crystal, theory, d(Pt–Br) of the new bond in the first product [Å], Mayer bond order between the newly bonded Pt and Br atoms in the first product, q_Hirshfeld(Pt) in product 1 [e], d(H–C) of the new bond in the second product [Å], Mayer bond order (MBO) of the newly formed H–C bond in the second product
the gas-phase protolysis Pt(CH3)3Cp + HBr → Pt(CH3)2CpBr + CH4, ωB97X-D3(BJ), 2.43, 0.77, 0.48, 1.10, 1.00